{"compound": "RuPS", "space_group": "P21/c", "system": "(001) facet, film 10.8 angstroms in thickness", "method": "DFT (PBEsol)", "electron affinity (EA) [eV]": 4.96}
{"compound": "Al4Cu4Pt2IrCoZr4", "space_group": "I-42m", "method": "HSE06 hybrid DFT", "remark": "doubtful: it includes the strain energy of another functional's geometry", "heat of formation [eV/atom]": -0.70}
{"compound": "Ag5Pd2La4", "space_group": "P2/m", "system": "(100) facet, film 7.4 angstroms in thickness", "method": "HISS", "D(E) averaged from about 0.2 eV below to about 0.2 eV above EF [states/eV per atom]": 0.515}
{"compound": "Sn2S3Te", "space_group": "P3m1", "system": "Al substituting for Sn (next to 3 S and 3 Te), 1 in 8", "method": "DFT-LDA", "remark": "doubtful: it includes the strain energy of another functional's geometry", "substitution energy E_sub [eV]": -1.52}
{"compound": "BaLaTe2", "space_group": "R-3m", "system": "P substituting for Te, 1 in 14", "method": "DFT (PBEsol)", "substitution energy E_sub [eV]": 0.42}
{"compound": "A15 Mo3Si", "space_group": "Pm-3n", "system": "Pd incorporated on the Si sublattice (Pd(Si)), 1 of 8 replaced", "method": "BLYP", "remark": "doubtful: it includes the strain energy of another functional's geometry", "substitution energy E_sub [eV]": 0.81}
{"compound": "BaMg2Ga6", "space_group": "Immm", "system": "(100) surface, 8.6 Å film", "method": "TM", "remark": "doubtful", "D(E) averaged from about 0.2 eV below to about 0.2 eV above EF [states/eV per atom]": 0.355}
{"compound": "W2Mo3S6Se4", "space_group": "Cm", "system": "sheet, 2 layers", "method": "r²SCAN+D3(BJ)", "me* [m_e]": 0.48}
{"compound": "ZnHf4Mg", "space_group": "P4/mmm", "method": "r²SCAN+rVV10", "atomic volume [Å^3/atom]": 20.8}
{"compound": "Zr3O", "space_group": "P6322", "system": "Br incorporated on the O sublattice (Br(O)), 1 of 6 replaced", "method": "DFT (PBEsol)", "D(E) averaged from about 0.4 eV below to about 0.4 eV above EF [states/eV per atom]": 0.713}
{"compound": "Zn4Cd3O7", "space_group": "R3m", "system": "neutral missing Cd atom (V(Cd)) (site 2 of 3), relative to the pure elements, supercell of 42 atoms", "method": "AM05", "remark": "doubtful: it includes the strain energy of another functional's geometry", "formation energy [eV]": 4.95}
{"compound": "LuYS3", "space_group": "Cmcm", "system": "(110) facet, film 14.3 angstroms in thickness", "method": "r2SCAN meta-GGA", "theoretical smallest direct gap [eV]": 1.560}
{"compound": "Ru3Co5Ni2", "space_group": "Amm2", "method": "r2SCAN meta-GGA", "remark": "doubtful: it includes the strain energy of another functional's geometry", "mixing energy relative to NiRu4 and NiCo4 in the I4/mmm structure [meV atom⁻¹]": 110.4}
{"compound": "Bi2Ni", "space_group": "Pa-3", "method": "DFT (PBEsol)", "D(E) averaged from about 0.4 eV below to about 0.4 eV above EF [states/eV per atom]": 0.560}
{"compound": "Sn2Sc6O", "space_group": "Fm-3m", "system": "(111) facet, film 5.1 angstroms in thickness", "method": "r2SCAN meta-GGA", "D(E) averaged from about 0.2 eV below to about 0.2 eV above EF [states/eV per atom]": 1.112}
{"compound": "monoclinic ZrO2", "system": "Ru incorporated on the Zr sublattice (Ru(Zr)), 1 of 8 replaced", "method": "r²SCAN-L", "theoretical HOMO-LUMO energy gap ΔEHL [eV]": 0.368}